Simulation summary

Formula; Symmetry; System; Method; Remark; Result
ZnTlGaO4; R3m; -; PBEsol; doubtful; harmonic mean of the directional hole effective masses 0.577 mₑ
AuScF4; Cmmm; -; r²SCAN+D3(BJ); -; "ρ 5.451 g/cm^3; average nearest-neighbour interatomic distance 2.074 angstrom; unit-cell parameter a 7.643 angstrom; b-axis lattice constant 7.996 angstrom; cell length c 3.169 angstrom; average nearest-neighbor distance at the 6-coordinate Sc site 2.021 angstrom"
VW2Ge3Si3; Cm; -4.5% isotropic strain within the (001) plane; PET-MAD-S 1.6 (machine-learned potential); -; atomic volume 12.9 Å^3/atom
RuBr3; P63/mcm; +2.4% biaxial strain in the (0001) plane; LDA; -; "D(E) averaged from about 0.2 eV below to about 0.2 eV above EF 0.676 states/eV per atom; E_strained − E_unstrained 4.774 meV/atom; average in-plane stress (tensile positive) 1.243 GPa"